amorphous InGaZnO4 with a low mass density of 4.75 g cm⁻³, In atom (bonded to 5 O; 3.34 Å from the defect) at an O vacancy holding two H (charge 0; as two H on metals; the missing O was bonded to 2 In and 1 Ga; nearest metals Ga at 1.9 Å, In at 2.3 Å, In at 2.3 Å, In at 3.5 Å and Zn at 4.0 Å)
functional: LAK on r²SCAN geometries
remark: such values missed their lab check, which had only other elements; a learned potential made the glass
¹¹⁵In C_Q: 356 MHz